We ran DFT-PBEsol on ordered Mg<sub>0.5</sub>Zn<sub>0.5</sub>S<sub>0.25</sub>Te<sub>0.75</sub> (Pm) and found that its shortest distance from Mg to its first shell of neighbours is 2.492 Å and its longest distance from Mg to its first shell of neighbours is 2.753 Å.

When MgZn2O3 (C2/m) is calculated with DFT-PBEsol, the shortest distance from Mg to its first shell of neighbours is 2.102 Å and the longest distance from Mg to its first shell of neighbours is 2.115 Å.